Calculations on Mn5FeNi4 (P4/m) with DFT (PBEsol) yield a DOS near EF (about ±0.4 eV) of 0.938 states/eV per atom, a spin polarisation near the Fermi level of 0.86 % and a highest spin magnetic moment among all atomic sites of 3.421 Bohr magnetons.

Calculations on the (110) facet of Pd₂AuZn (#225) (8.8 Å thick) with WC yield a workfunction of 5.0 eV.

With PET-MAD-S 1.6+D3(BJ) (machine-learned potential), we obtain for ordered In₀.₂₅Ga₀.₇₅SeTe (#1) a V/N of 28 Å³ per atom.

Calculations on a neutral selenium-site vacancy (V_Se) (site 1 of 7) in MgZn₆Se₇ (#160) (42-site supercell) with r2SCAN0 yield a calculated widest gap in the density of states around EF of 3.254 eV and a calculated HOMO-LUMO energy gap ΔEHL of 3.254 eV.